Simulation summary

Calculations on amorphous La–Si–Hf–O (25.6 at.% La, 8.6 at.% Si, 3.4 at.% Hf and 62.4 at.% O) with r2SCAN with HSE06's shift (remark: a learned potential made the glass) yield a computed Tauc gap of 5.505 eV and a refractive index at 633 nm of 1.944.

With r2SCAN with HSE06's shift, we obtain for amorphous Si79Zr21 oxynitride with 50% N (remark: a learned potential made the glass) a computed Tauc gap of 3.502 eV and a refractive index at 633 nm of 1.947.

Calculations on amorphous Hf–Ba–O–N (30.5 at.% Hf, 11.3 at.% Ba, 29.7 at.% O and 28.5 at.% N) with r2SCAN with HSE06's shift (remark: a learned potential made the glass) yield a computed Tauc gap of 2.951 eV and a refractive index at 633 nm of 2.311.

With r2SCAN with HSE06's shift, we obtain for amorphous La–Zr–Al–Hf–O–N (15.4 at.% La, 10.1 at.% Zr, 7.7 at.% Al, 7.3 at.% Hf, 39.2 at.% O and 20.2 at.% N) (remark: a learned potential made the glass) a computed Tauc gap of 3.532 eV and a refractive index at 633 nm of 2.246.

Calculations on amorphous GeSbTeSe (atomic ratio Ge:Sb:Te:Se = 20:22:27:31) with r2SCAN with HSE06's shift (remark: a learned potential made the glass; this method failed a lab check: Tauc gap, between like materials) yield a computed Tauc gap of 0.797 eV.

With r2SCAN with HSE06's shift, we obtain for amorphous In60Al40 oxide (remark: a learned potential made the glass) a computed Tauc gap of 2.805 eV and a refractive index at 633 nm of 1.933.

With r2SCAN with HSE06's shift, we obtain for amorphous In16Ge12Te72 (remark: a learned potential made the glass; this method failed a lab check: Tauc gap, between like materials) a computed Tauc gap of 0.628 eV.

Calculations on amorphous Ta–La–O (25.4 at.% Ta, 4.5 at.% La and 70.1 at.% O) with r2SCAN with HSE06's shift (remark: a learned potential made the glass) yield a computed Tauc gap of 4.774 eV and a refractive index at 633 nm of 2.064.

Calculations on amorphous Si95Al5 oxynitride with 85% N with r2SCAN with HSE06's shift (remark: a learned potential made the glass) yield a computed Tauc gap of 4.477 eV and a refractive index at 633 nm of 1.963.

With r2SCAN with HSE06's shift, we obtain for amorphous Al–Si–B–O (23.8 at.% Al, 7.7 at.% Si, 6.9 at.% B and 61.5 at.% O) (remark: a learned potential made the glass) a computed Tauc gap of 6.144 eV and a refractive index at 633 nm of 1.574.

With r2SCAN with HSE06's shift, we obtain for amorphous AsSe (atomic ratio As:Se = 15:85) (remark: a learned potential made the glass; this method failed a lab check: Tauc gap, between like materials) a computed Tauc gap of 1.420 eV.

With r2SCAN with HSE06's shift, we obtain for amorphous Ta–Zr–Hf–Si–O (10.1 at.% Ta, 9.8 at.% Zr, 7.9 at.% Hf, 3.8 at.% Si and 68.4 at.% O) (remark: a learned potential made the glass) a computed Tauc gap of 4.951 eV and a refractive index at 633 nm of 2.034.

Calculations on amorphous Al51Y49 oxynitride with 43% N with r2SCAN with HSE06's shift (remark: a learned potential made the glass) yield a computed Tauc gap of 3.768 eV and a refractive index at 633 nm of 2.091.

Calculations on amorphous Si–Ti–Al–P–O (22.4 at.% Si, 5 at.% Ti, 3.3 at.% Al, 2.7 at.% P and 66.6 at.% O) with r2SCAN with HSE06's shift (remark: a learned potential made the glass) yield a computed Tauc gap of 4.716 eV and a refractive index at 633 nm of 1.583.

With r2SCAN with HSE06's shift, we obtain for amorphous Hf–Zr–Al–O (13.7 at.% Hf, 11.2 at.% Zr, 10.2 at.% Al and 65 at.% O) (remark: a learned potential made the glass) a computed Tauc gap of 5.436 eV and a refractive index at 633 nm of 2.013.

With r2SCAN with HSE06's shift, we obtain for amorphous Zr–Sc–Hf–O–N (30.3 at.% Zr, 2.8 at.% Sc, 2.1 at.% Hf, 56.4 at.% O and 8.4 at.% N) (remark: a learned potential made the glass) a computed Tauc gap of 3.983 eV and a refractive index at 633 nm of 2.292.

With r2SCAN with HSE06's shift, we obtain for amorphous Si–Al–Zr–O (23.4 at.% Si, 6.5 at.% Al, 4.5 at.% Zr and 65.6 at.% O) (remark: a learned potential made the glass) a computed Tauc gap of 6.070 eV and a refractive index at 633 nm of 1.548.

Calculations on amorphous Ge13Se49Te38 with r2SCAN with HSE06's shift (remark: a learned potential made the glass; this method failed a lab check: Tauc gap, between like materials) yield a computed Tauc gap of 0.934 eV.

With r2SCAN with HSE06's shift, we obtain for amorphous As23Ga23Ge21Se33 (remark: a learned potential made the glass; this method failed a lab check: Tauc gap, between like materials) a computed Tauc gap of 0.994 eV.

Calculations on amorphous Ti–Hf–Al–O (13 at.% Ti, 11.2 at.% Hf, 10.9 at.% Al and 64.9 at.% O) with r2SCAN with HSE06's shift (remark: a learned potential made the glass) yield a computed Tauc gap of 4.292 eV and a refractive index at 633 nm of 2.095.

With r2SCAN with HSE06's shift, we obtain for amorphous As27Se73 (remark: a learned potential made the glass; this method failed a lab check: Tauc gap, between like materials) a computed Tauc gap of 1.564 eV.

Calculations on amorphous Si–Ba–O (28.8 at.% Si, 6.8 at.% Ba and 64.4 at.% O) with r2SCAN with HSE06's shift (remark: a learned potential made the glass) yield a computed Tauc gap of 6.479 eV and a refractive index at 633 nm of 1.538.

With r2SCAN with HSE06's shift, we obtain for amorphous Ti–Zr–La–O (23.2 at.% Ti, 8.4 at.% Zr, 2 at.% La and 66.3 at.% O) (remark: a learned potential made the glass) a computed Tauc gap of 4.141 eV and a refractive index at 633 nm of 2.318.

Calculations on amorphous Ge39Se33S28 with r2SCAN with HSE06's shift (remark: a learned potential made the glass; this method failed a lab check: Tauc gap, between like materials) yield a computed Tauc gap of 1.622 eV.

With r2SCAN with HSE06's shift, we obtain for amorphous Al–Ta–O (31.6 at.% Al, 6 at.% Ta and 62.4 at.% O) (remark: a learned potential made the glass) a computed Tauc gap of 5.162 eV and a refractive index at 633 nm of 1.780.

With r2SCAN with HSE06's shift, we obtain for amorphous Si36Ge24Te40 (remark: a learned potential made the glass; this method failed a lab check: Tauc gap, between like materials) a computed Tauc gap of 0.745 eV.

With r2SCAN with HSE06's shift, we obtain for amorphous Zr–Ti–Hf–Al–O (14.7 at.% Zr, 9.9 at.% Ti, 5.1 at.% Hf, 4.4 at.% Al and 65.9 at.% O) (remark: a learned potential made the glass) a computed Tauc gap of 4.304 eV and a refractive index at 633 nm of 2.218.

With r2SCAN with HSE06's shift, we obtain for amorphous Zn–In–W–O (17.9 at.% Zn, 15.5 at.% In, 6.4 at.% W and 60.2 at.% O) (remark: a learned potential made the glass) a computed Tauc gap of 3.042 eV and a refractive index at 633 nm of 2.072.

Calculations on amorphous Hf41Al24Zr24Si11 oxide with r2SCAN with HSE06's shift (remark: a learned potential made the glass) yield a computed Tauc gap of 5.502 eV and a refractive index at 633 nm of 1.959.

With r2SCAN with HSE06's shift, we obtain for amorphous GaSiTe (atomic ratio Ga:Si:Te = 8:29:63) (remark: a learned potential made the glass; this method failed a lab check: Tauc gap, between like materials) a computed Tauc gap of 1.223 eV.

With r2SCAN with HSE06's shift, we obtain for amorphous B–Si–Al–O (21.8 at.% B, 8.8 at.% Si, 7.6 at.% Al and 61.8 at.% O) (remark: a learned potential made the glass) a computed Tauc gap of 7.480 eV and a refractive index at 633 nm of 1.505.

With r2SCAN with HSE06's shift, we obtain for amorphous Si–Ge–B–O (23.9 at.% Si, 5.5 at.% Ge, 4.8 at.% B and 65.9 at.% O) (remark: a learned potential made the glass) a computed Tauc gap of 6.437 eV and a refractive index at 633 nm of 1.498.